compound; method; remark; harmonic-oscillator adsorption free energy at 10 Pa, 200 °C [eV]; harmonic-oscillator adsorption free energy at 10 Pa, 300 °C [eV]; harmonic-oscillator adsorption free energy at 10 Pa, 400 °C [eV]
TaBr4 adsorbed on Si-terminated TaSi2(10-12); optB88-vdW//rev-vdW-DF2; the same calculation in rev-vdW-DF2 missed its lab check on binding energies; -1.44; -1.15; -0.86